Computed values

We ran DFT (r2SCAN) on caesium hexafluorohafnate in No. 164 and found that its highest polar longitudinal frequency is 532 cm-1. When p-type transport in GaTaF6 in No. 225 is calculated with r2SCAN+SOC, the Seebeck coefficient at 900 K (doping 1e+18 per cm³) is 755 μV/K, the Seebeck coefficient at 900 K (doping 1e+19 per cm³) is 557 μV/K, the Seebeck coefficient at 900 K (doping 1e+20 per cm³) is 359 μV/K and the Seebeck coefficient at 900 K (doping 1e+21 per cm³) is 164 μV/K.